DFT results

At the HSE06 level, the La3Pt2Cu4(110) surface (C2/m, #12) (7.9 Å thick film) shows a work function of 3.12 eV.

According to LDA, the (100) surface of Ag3In (Pmmn) (9.4 Å film) has a work function of 4.78 eV.